DFT results

monoclinic ZrO2 (space group P21/c), N on O's site next to a vacancy of O, charge 0, spin 1/2, on the O site with 4 Zr at a mean 2.21 Å and the O site with 3 Zr at a mean 2.09 Å, about C1 symmetry, nucleus: Zr with 7 O at 2.06 to 2.28 Å, 3.39 Å from the atom with the most spin by PBEsol on HSE06 geometries (remark: not checked against measurements) → quadrupolar coupling constant of ⁹¹Zr -26.2 MHz